{"compound": "CSe2", "space_group": "P42/mnm", "system": "at 3 GPa", "method": "r²SCAN+rVV10", "relative volume change [%]": -20.48}
{"compound": "trigonal aluminum molybdenum nitride AlMoN2", "space_group": "#164", "method": "SCAN", "theoretical band gap E_g [eV]": 0.00}
{"compound": "hexagonal ruthenium platinum cobalt germanide RuPt2CoGe2", "space_group": "#187", "method": "DFT-r2SCAN", "bulk modulus B_0 [GPa]": 222}
{"compound": "monoclinic Sn3Sb6Te11Se", "space_group": "#8", "method": "PET-OMat-S (machine-learned potential)", "remark": "doubtful: it includes the strain energy of another functional's geometry", "formation energy [eV per atom]": -0.19}
{"compound": "hexagonal Hf3NbC2Si2", "space_group": "#187", "method": "PET-MAD-S 1.6 (machine-learned potential)", "bulk modulus B_0 [GPa]": 160}
{"compound": "Ca2C3", "space_group": "Pnnm", "method": "DFT (LDA)", "hole conductivity effective mass (directional harmonic mean) [m_0]": 1.444}
{"compound": "tetragonal intermetallic CoPt7", "space_group": "#139", "method": "SOGGA", "D(E) averaged from about 0.2 eV below to about 0.2 eV above E_F [states/eV per atom]": 1.354, "spin polarization near the Fermi level [%]": -22.15, "highest spin moment of any atom [μ_B]": 2.024}
{"compound": "Mg2Cd3SeTe4", "space_group": "Cm", "method": "PET-MAD-S 1.6 (machine-learned potential)", "shear modulus (VRH average) [GPa]": 13.05, "Hill Young's modulus E_H [GPa]": 35.18, "ν (Hill average)": 0.348, "longitudinal wave speed c_L in a polycrystal [km/s]": 3.388, "isotropic aggregate V_S [km/s]": 1.635, "Debye temperature from elastic constants [K]": 170.3}
{"compound": "C10H6B2F4N4", "space_group": "C2/m", "system": "at 6 GPa", "method": "HISS", "theoretical band gap E_g [eV]": 4.94}
{"compound": "rhombohedral manganese iron silicide MnFe3Si4", "space_group": "#146", "method": "DFT-PBEsol", "V/N [Å3/atom]": 10.8}
{"compound": "hexagonal intermetallic TiPtIn", "space_group": "#194", "method": "DFT-r2SCAN", "formation energy [eV per atom]": -0.66}
{"compound": "trigonal TaTi2Se4Te2", "space_group": "#156", "system": "+2% (0001) biaxial strain", "method": "HSE06+D3(BJ)", "theoretical band gap E_g [eV]": 0.00}